First-principles data

crystal, symmetry, functional, remark, result
cubic AuCuGaAl intermetallic, "F-43m, cubic", N12, -, volume 15.2 Å³ per atom
C16H4F6P2Se2, P-1, HSE06+D3, -, longest distance from C to its first shell of neighbours 1.460 Å
monoclinic ordered Sc0.5In0.25Al0.25N, "Cm, monoclinic", PBEsol, without LO-TO splitting, top optical phonon 645 cm⁻¹
tetragonal In4Al2Sb3As3, "P-4m2, tetragonal", r2SCAN, -, reflectance at 589 nm 37.24 %; refractive index at 589 nm 3.945; refractive index at 193 nm 0.932; extinction coefficient at 193 nm 2.308